| formula | space group | case | functional | remark | result |
|---|---|---|---|---|---|
| Ni3IrGe2Si2 | I4mm | - | RPBE | - | electronic density of states near the Fermi level (within about 0.4 eV) 0.246 states/eV per atom |
| LuPd3 | Pm-3m | - | r2SCAN | doubtful | electronic density of states near the Fermi level (within about 0.4 eV) 0.436 states/eV per atom |
| antiperovskite Mn3AlN | Pm-3m | C substituting for N, 25% C | LDA | - | electronic density of states near the Fermi level (within about 0.4 eV) 0.856 states/eV per atom; spin polarization P close to the Fermi level -14.31 %; net μ_spin per cell 11.36 μB; maximum site-projected spin moment 0.979 μB |
| Fe3AlH | Pm-3m | - | RPBE | - | electronic density of states near the Fermi level (within about 0.4 eV) 0.716 states/eV per atom; spin polarization P close to the Fermi level -67.15 %; maximum site-projected spin moment 2.050 μB |
| W2Ni3Si Laves phase | - | - | PBEsol | - | electronic density of states near the Fermi level (within about 0.4 eV) 0.910 states/eV per atom |
| Co4Ti3Al | Im-3m | - | WC | - | electronic density of states near the Fermi level (within about 0.4 eV) 0.861 states/eV per atom; spin polarization P close to the Fermi level 23.00 %; maximum site-projected spin moment 0.562 μB |
| MnFe3 | P-6m2 | point defect V_Fe^{0} (next to 12 Fe), 36-atom host supercell | PBE | - | electronic density of states near the Fermi level (within about 0.4 eV) 1.345 states/eV per atom |
| Ta3TiC4 | Pm-3m | Cl substituting for C (next to 6 Ta), 1 in 16 | PBEsol | - | electronic density of states near the Fermi level (within about 0.4 eV) 0.302 states/eV per atom |
| Ga2AsBi | R3m | - | LDA | - | electronic density of states near the Fermi level (within about 0.4 eV) 0.115 states/eV per atom |
| ZrRe2 | P63/mmc | - | PBE | - | electronic density of states near the Fermi level (within about 0.4 eV) 0.944 states/eV per atom |
| SrCa | P4/mmm | - | r2SCAN | - | electronic density of states near the Fermi level (within about 0.4 eV) 1.160 states/eV per atom |
| InGaAl2 | Pm | - | PBEsol | - | electronic density of states near the Fermi level (within about 0.4 eV) 0.392 states/eV per atom |
| Ta3MoS6 | R3 | point defect W_Ta (site 1 of 3), 16.7% W doping | SCAN | - | electronic density of states near the Fermi level (within about 0.4 eV) 0.500 states/eV per atom |
| KNb4O5F | P4/mmm | point defect B_O (4-fold site), 10% B doping | r2SCAN | - | electronic density of states near the Fermi level (within about 0.4 eV) 0.297 states/eV per atom |
| CrAu7 | Fm-3m | - | r2SCAN | - | electronic density of states near the Fermi level (within about 0.4 eV) 0.295 states/eV per atom; spin polarization P close to the Fermi level -4.54 %; maximum site-projected spin moment 3.878 μB |
| Bi7Sb | Pm | intermediate pair | r2SCAN | doubtful | electronic density of states near the Fermi level (within about 0.4 eV) 0.129 states/eV per atom |